Calculated properties

When TaNbO<sub>5</sub> (space group P2/m, monoclinic) (+2.4% isotropic strain within the (001) plane) is calculated with optB88-vdW (remark: doubtful), the average electron effective mass is 1.28 m_e.
When orthorhombic Cd<sub>2</sub>O<sub>8</sub>SSe (space group Amm2) (biaxial ε<sub>∥</sub> = +0.8%, (001) plane) is calculated with GLLB-SC, the average electron effective mass is 0.48 m_e.
We ran optB88-vdW on ordered ZrS<sub>0.5</sub>Se<sub>0.75</sub>Te<sub>0.75</sub> (space group P3m1, trigonal) and found that its electronic density of states near the Fermi level (within about 0.4 eV) is 0.508 states/eV per atom.
When hcp lithium ((11-20) plane strained biaxially by +3.6%, remaining dimensions unchanged) is calculated with DFT-PBEsol, the electronic density of states near the Fermi level (within about 0.2 eV) is 0.502 states/eV per atom, the Fermi-surface average of v<sub>F</sub> is 7.930 10⁵ m/s, the E(ε) − E(0) is 5.002 meV per atom and the mean in-plane normal stress in the tension-positive convention is 1.006 GPa.
We ran PW91 on HfZrCN (space group P2<sub>1</sub>/m, monoclinic) and found that its cell volume per atom is 12.5 Å3/atom.
When PbCdSTe (space group R3m, rhombohedral) is calculated with DFT-PBE, the lattice parameter a is 4.270 angstrom, the unit-cell parameter c is 21.02 angstrom, the ρ is 7.191 g/cm^3 and the average nearest-neighbor distance ⟨d<sub>NN</sub>⟩ is 2.933 angstrom.
We ran DFT-PBEsol on ordered W<sub>0.5</sub>Mo<sub>0.5</sub>O<sub>3</sub> (space group Pmm2, orthorhombic) (uniaxial strain ∥ [001]: +1.5%) (remark: doubtful: the gap is so narrow that the bands may be inverted) and found that its hole effective mass (harmonic mean over directions) is 1.640 m_e.
We ran DFT-PBEsol on NaSrTa<sub>2</sub>O<sub>6</sub> (space group Cmmm, orthorhombic) (+2% isotropic strain within the (001) plane) (remark: doubtful) and found that its E(ε) − E(0) is 9.958 meV per atom and its mean in-plane normal stress in the tension-positive convention is 6.943 GPa.
We ran PBE+D3(BJ) on indium monoselenide (space group P6<sub>3</sub>/mmc, hexagonal) and found that its ρ is 6.428 g/cm^3, its average nearest-neighbor distance ⟨d<sub>NN</sub>⟩ is 2.933 angstrom, its lattice parameter a is 3.992 angstrom, its unit-cell parameter c is 7.253 angstrom and its minimum In–neighbor distance d<sub>min</sub> is 2.933 angstrom. Experimentally, InSe (phase not stated) has a density of 5.55 g/cm³.
We ran DFT-r2SCAN on Na<sub>2</sub>Li<sub>4</sub>MnO<sub>5</sub> (space group I4mm, tetragonal) and found that its total magnetic moment per atom is 0.25 μB per atom.
When Al3PAs2 (space group I-4m2) is calculated with DFT (LDA), the hole effective mass (harmonic mean over directions) is 0.248 m_e.
When MoNiCuAl (space group Pmmm, orthorhombic) is calculated with rSCAN, the cell volume per atom is 12.9 Å3/atom.
We ran DFT-PBE on monoclinic Al<sub>5</sub>As<sub>7</sub>GaIn (space group Cm) (ε_[010] = -2%, uniaxial) and found that its hole effective mass (harmonic mean over directions) is 0.187 m_e, its E(ε) − E(0) is 3.134 meV per atom and its uniaxial stress σ (positive in tension) is -2.056 GPa.
We ran MACE-MPA-0 (machine-learned potential) on Ta<sub>2</sub>NbN<sub>3</sub> (space group P-6m2, hexagonal) (uniaxial strain ∥ [1-100]: +1.6%, transverse dimensions constant) and found that its E(ε) − E(0) is 5.797 meV per atom and its uniaxial stress σ (positive in tension) is 10.61 GPa.
When TiMoCoAl5 (space group P4/mmm) (+1.5% uniaxial strain along [100], other dimensions held) is calculated with DFT-r2SCAN, the electronic density of states near the Fermi level (within about 0.2 eV) is 0.630 states/eV per atom.
When ordered Ge<sub>0.75</sub>Sn<sub>0.25</sub> (space group C2/m, monoclinic) ([001]–[010] shear strain: +3%) is calculated with DFT-PBEsol, the electronic density of states near the Fermi level (within about 0.2 eV) is 0.104 states/eV per atom, the E(ε) − E(0) is 2.453 meV per atom and the shearing stress (τ) is 1.003 GPa.